Simulation summary

crystal & symmetry & case & theory & remark & result \\
\hline
ordered AlSb$_{0.125}$As$_{0.875}$ & F$\bar{4}$3m & substitutional Co on the Al site (CoAl), ordered alloy, 16e site, first shell of 3 As and 1 Sb atoms, mean neighbour distance 2.49 Å & HSE06 & - & shortest Co–As separation, defect charge 0 2.42 angstrom; displacement of Co from the lattice site in charge state 0 0.08 angstrom; shortest Co–As separation, defect charge -1 2.43 angstrom; displacement of Co from the lattice site in charge state -1 0.05 angstrom \\
hydroxylated (111) surface of bixbyite-type In$_{2}$O$_{3}$ with a bridging OH coverage of 3.4 nm⁻² & - & N atom (in C4H13N2Si; bonded to 2 C and Si, and to In of the surface) of the adsorbed product of the step O-H* + SiH(NMe2)3 → O-SiH(NMe2)2* + HNMe2, adsorbed at an areal density of 0.56/nm² & r²SCAN ΔSCF on r²SCAN+rVV10 geometries & not checked against measurements; the product may have lower forms & ΔBE(N 1s) vs. N bonded to 2 C and Si in SiH(NMe2)3(g) -0.30 eV; initial-state N 1s binding-energy shift vs. N bound to 2 C and Si in gas-phase tris(dimethylamino)silane (TDMAS) 1.15 eV; screening contribution to the N 1s binding-energy shift relative to N bonded to 2 C and Si in tris(dimethylamino)silane vapour -1.45 eV \\